We ran r²SCAN on an O atom (bonded to 2 Ga and 1 Zn; 2.56 Å from the defect) at an O vacancy (charge +2; the missing O was bonded to 3 Ga; nearest metals Ga at 2.4 Å, Ga at 2.5 Å, Ga at 2.6 Å, Ga at 2.8 Å and Zn at 3.0 Å) in a-Ga-Zn-O (cation ratio Ga:Zn = 2:1) (remark: not checked against measurements; a learned potential made the glass; includes a lasting rearrangement of the glass; without the cell's charged background, about 0.2 eV higher per unit of positive charge; with the core hole its sign may differ) and found that its O 1s XPS binding energy shift (initial-state approximation) referenced to the mean of all O sites in the defect-free film is 0.25 eV and its initial-state contribution to the O 1s binding energy shift, referenced to the same atom with no defect present is 0.29 eV.

When interstitial oxygen in amorphous indium zinc oxide (In:Zn = 1:3) (at a site where it rests at charge 0 as a peroxide ion, with O bonded to Zn at 1.94 Å, In at 2.17 Å, and O bonded to Zn at 1.98 Å, In at 2.24 Å, In at 2.63 Å) is calculated with HSE (remark: a learned potential made the glass; not checked against measurements, and a related check on crystals missed; a single hole may be bound too weakly; one site in one model; includes a lasting rearrangement of the glass), the charge-state transition level (2-/-) under the CBM is 1.05 eV and the charge-state transition level (2-/-) referenced to the VBM is 1.09 eV.

When a free-standing (101) slab of polar orthorhombic (Pca21) HfO2 with 6 cation layers (polarization along c, per 36 Å² cell: 3 H2O on each side, 1 H⁺ removed from the positive side and added to the negative side) is calculated with HSE06 on r2SCAN+rVV10 geometries (remark: this method missed its lab check; sensitive to the arrangement of H; the k-mesh can miss a band edge), the bulk-based ionization potential (IP) of the positive polar face is 6.12 eV and the depth of the bulk valence band maximum below the vacuum level of the negative polar face is 6.25 eV.

When gaseous AlH2(OEt) (name: ethoxodihydridoaluminium) is calculated with r2SCAN-D4//ωB97X-D3(BJ) (remark: not checked against measurements), the vertical ionization potential is 9.86 eV, the adiabatic ionization potential is 9.26 eV, the adiabatic electron affinity (AEA) is 0.32 eV and the vertical detachment energy (VDE) of the anion is 1.05 eV.

We ran rev-vdW-DF2//r2SCAN+rVV10 on MgCp2 adsorbed on β-Si3N4(0001) with 6.0 OH and 6.0 NH per nm² (coverage 0.67 per nm², intact) (remark: not checked against measurements; the surface is metastable, as it has a lower form) and found that its binding energy to the surface (negative if bound) is -0.45 eV.

We ran ωB97X-D3(BJ) on the gas-phase reaction Si(CH3)3(OCH3) + B(OH)(OSiH3)2 → Si(CH3)3(OB(OSiH3)2) + CH3OH (second reactant: a molecular model of boron's hydroxyl; surface modeled: silica) and found that its bond length r(Si–O) (reactant 1, reacting bond) is 1.66 Å, its BO_Mayer(Si–O) of the reacting bond in reactant 1 is 1.12, its Hirshfeld partial charge on the Si atom of the first reactant is 0.43 e, its R_H–O (reacting bond in reactant 2) is 0.96 Å and its BO_Mayer(H–O) of the reacting bond in reactant 2 is 0.91.

We ran harmonic transition-state theory on r2SCAN+rVV10//rev-vdW-DF2 on SiH3SiH2* dissociation to SiH3* + SiH2* on Mo5Si3(110)-Si (remark: the same calculation in rev-vdW-DF2 missed its lab check on barriers) and found that its log10 k_f(200 °C) in s⁻¹ is 8.0, its log10 k_f(300 °C) in s⁻¹ is 8.6, its log10 k_f(400 °C) in s⁻¹ is 9.0 and its base-10 logarithm of the per-site reverse rate constant in s⁻¹ at 300 °C and unit coverages is 3.2.

We ran LAK + Boltzmann transport with a constant mean free path on NaCl-type YSb (crystal structure from r2SCAN) (remark: not checked against measurements; without dispersion, so weakly bound layers or chains may lie too far apart) and found that its [ρ(B) − ρ(0)]/ρ(0) (orbital, B ⊥ J, mean of three axes, Bλ = 100 T nm) is 1.8 %, its [ρ(B) − ρ(0)]/ρ(0) (orbital, B ⊥ J, mean of three axes, Bλ = 1000 T nm) is 99 %, its longitudinal orbital MR (three-axis average, field × mean free path = 100 T nm) is 0.12 % and its longitudinal orbital MR (three-axis average, field × mean free path = 1000 T nm) is 1.7 %.

When F substituting for O in a TiN(001)/monoclinic HfO2(010)/TiN(001) stack (interface 1, m-HfO2 side, 4.4 Å from the electrode's surface plane, site bonded to 3 Hf, 9.4×10¹³ /cm²) is calculated with HSE (remark: one site in one model; includes another atom's leaving its site; includes a wider rearrangement of the stack; another form of the defect shifts it differently; only its sign was checked against measurements), the ΔSBH for electrons (positive = increase in effective work function) is 0.16 eV.

We ran rev-vdW-DF2 on Ti4P3 (I-43d) (remark: not checked against measurements) and found that its formation free energy at 200 °C with harmonic phonons, referenced to solid Ti and black phosphorus is -1.185 eV/atom, its formation free energy at 300 °C with harmonic phonons, referenced to solid Ti and black phosphorus is -1.180 eV/atom and its formation free energy at 400 °C with harmonic phonons, referenced to solid Ti and black phosphorus is -1.175 eV/atom.

When the hop of a host Al atom into an adjacent Al vacancy in Al3Hf (I4/mmm) (Al(4d) → equivalent Al(4d) in the Al3Ti-type (D0_22) structure, d = 2.77 Å, jump vector (-0.5, -0.5, 0) in units of a, b, c) is calculated with r²SCAN (remark: not checked against measurements), the migration barrier is 0.79 eV.

We ran r²SCAN on w-AlN:Sc with Sc at 16.7% of cation sites (σ = 0, Al40Sc8N48 SQS (one configuration), homogeneous P reversal, wurtzite → h-BN-like → inverted wurtzite) and found that its spontaneous polarization P_s (half the switched charge along c) is 123.5 μC/cm².

When TS2 (Sc–N bond cleavage, ScN model cluster Sc(OH)2(H2O)-NHSc(OH)2(H2O), aqueous F⁻ etchant) (3 further explicit waters, etchant at 1 mol/L, a path on which the metal first binds the new group; at this point: Sc-N breaks and H transfer) is calculated with ωB97M-V/SMD//B3LYP-D4, the Wiberg bond order between the central Sc and the leaving N is 0.14, the charge of the central Sc in Knizia's intrinsic atomic orbital scheme is 1.38 e and the IAO-derived partial atomic charge on the N being displaced is -1.02 e.

When the etch step (*Ge)2GeBr2 + HBr(g) → (*Ge)GeBr3 + *GeH (HBr breaking the Ge-Ge back bond; once the site has reacted with 1 Br2) on (2×1)-reconstructed Ge(100) surface with each dimer atom capped by a single Br (1.28 nm² supercell) is calculated with rev-vdW-DF2//r2SCAN+rVV10 (remark: r2SCAN+rVV10 missed its lab check on barriers; includes the strain of a crowded layer; one ligand starts as a bridge to another atom; other bonds change too), the activation energy E_a with respect to the adsorbed reactant state is 1.85 eV, the barrier height relative to the separated reactants is 1.65 eV and the E_a,rev is 0.37 eV.

When the etch step (*NH)2(*O)Si(OH) + HF(g) → (*NH)(*O)SiF(OH) + *NH2 (HF breaking the Si-N back bond, with a neighbouring group of the surface as the proton's relay) on amorphous Si2N2O with 1.7 NH2, 3.4 OH and 3.4 NH per nm² (at the Si that starts bonded to O at 1.62, O at 1.66, N at 1.70 and N at 1.73 Å, whose 1.70 Å bond breaks, 1.18 nm² cell) is calculated with rev-vdW-DF2//r2SCAN+rVV10 (remark: r2SCAN+rVV10 missed its lab check on barriers; a higher saddle may lie on the way; its edge-sharing tetrahedra may be unusually reactive; one patch of a glass that a learned potential made; one site of one small amorphous model; the surface is metastable, as it has a lower form), the activation energy E_a with respect to the adsorbed reactant state is 1.38 eV, the barrier height relative to the separated reactants is 0.57 eV, the back-reaction barrier from an intermediate is 0.60 eV and the overall reaction barrier, taken as the greatest climb from any state to one after it is 1.43 eV.

When Y3Ni7B2 (P63/mmc) (crystal structure from r2SCAN) is calculated with r2SCAN + Boltzmann transport with a constant mean free path (remark: not checked against measurements), the [ρ(B) − ρ(0)]/ρ(0) (orbital, B ⊥ J, mean of three axes, Bλ = 100 T nm) is 3.7 %, the [ρ(B) − ρ(0)]/ρ(0) (orbital, B ⊥ J, mean of three axes, Bλ = 1000 T nm) is 61 %, the longitudinal orbital MR (three-axis average, field × mean free path = 100 T nm) is 1.8 % and the longitudinal orbital MR (three-axis average, field × mean free path = 1000 T nm) is 24 %.